| compound | space group | theory | bulk modulus B [GPa] | experiment |
|---|---|---|---|---|
| rhombohedral Ra$_{4}$BaO$_{5}$ | R$\bar{3}$m | r2SCAN+rVV10 | 72 | - |
| monoclinic Sr$_{3}$Mg$_{4}$ON$_{4}$ | C2/m | r²SCAN | 85 | - |
| rhombohedral CsLi$_{2}$Sb | R$\bar{3}$m | r2SCAN+rVV10 | 10 | - |
| orthorhombic Lu$_{2}$SeS$_{2}$ | Pbcn | r2SCAN+rVV10 | 77 | - |
| Al$_{8}$Ga$_{8}$MnCdMg$_{6}$O$_{32}$ | P1 | r²SCAN | 204 | - |
| LiPa3O8 | I4/mmm | r²SCAN | 191 | - |
| hexagonal Tc$_{3}$C$_{2}$ | P$\bar{6}$m2 | r²SCAN | 372 | - |
| Ta3Nb4N8 | P-6m2 | r²SCAN | 333 | - |
| Ca3Zn2Ta2SiO12 | I41/acd | r²SCAN | 131 | - |
| rhombohedral Pb$_{10}$Ir$_{6}$O$_{27}$ | R3m | r²SCAN | 135 | - |
| triclinic Hf$_{2}$Zn$_{2}$N | P$\bar{1}$ | r²SCAN | 123 | - |
| Ti4O5 | I4/m | GGA-PBEsol | 220 | - |
| monoclinic divanadium pentoxide (V$_{2}$O$_{5}$) | P2$_{1}$/m | r2SCAN+rVV10 | 51 | V2O5 (Pmmn): bulk modulus 50 GPa |
| orthorhombic RaNi$_{2}$B$_{2}$ | Cmcm | r²SCAN | 85 | - |
| Sr2Bi | I-42d | r²SCAN | 23 | - |
| orthorhombic AcAgO$_{3}$ | Pnma | r²SCAN | 97 | - |
| orthorhombic Zn$_{2}$AlSiPSe$_{4}$ | C222 | r²SCAN | 56 | - |
| monoclinic Mg$_{4}$CdZnTe$_{2}$Se$_{4}$ | P2$_{1}$ | r2SCAN+rVV10 | 49 | - |
| Li3Cd28VSe32 | R3m | r2SCAN+rVV10 | 46 | - |
| TaSe2 | Pmma | r2SCAN+D4 | 30 | TaSe2 (phase not stated): bulk modulus 44 GPa |
| CsRh3O6 | Cmcm | r²SCAN | 61 | - |
| monoclinic Ac$_{2}$MgZrTe$_{6}$ | P2$_{1}$/c | r2SCAN+rVV10 | 48 | - |
| monoclinic Ba$_{6}$Ge$_{3}$B$_{4}$N$_{4}$ | Pm | r2SCAN+rVV10 | 44 | - |
| trigonal Rb$_{2}$Sc$_{6}$S$_{9}$ | P$\bar{3}$1m | r²SCAN | 40 | - |
| tetragonal Li$_{8}$PbHg$_{4}$Sn$_{3}$Te$_{16}$ | P$\bar{4}$m2 | r2SCAN+rVV10 | 29 | - |
| rhombohedral In$_{3}$Se$_{4}$ | R$\bar{3}$m | r2SCAN+rVV10 | 41 | - |
| cubic Lu$_{3}$Cu$_{2}$ZnN | Fd$\bar{3}$m | r²SCAN | 110 | - |
| BiGaTeO6 | P-31c | r²SCAN | 151 | - |
| orthorhombic Ti$_{3}$B$_{4}$ | Immm | GGA-PBEsol | 237 | - |
| tetragonal TlCuF$_{3}$ | I4/mcm | r²SCAN | 54 | - |
| orthorhombic CuAl$_{2}$PN$_{4}$ | Pmn2$_{1}$ | r²SCAN | 215 | - |
| monoclinic RbScTe$_{2}$O$_{8}$ | P2/c | r2SCAN+rVV10 | 87 | - |